Computed values

MACE-MPA-0 (machine-learned potential) gives rhombohedral B1 Li1 Se2 [R3m, No. 160] (remark: without LO-TO splitting) an ω<sub>max</sub>(Γ) of 664 1/cm.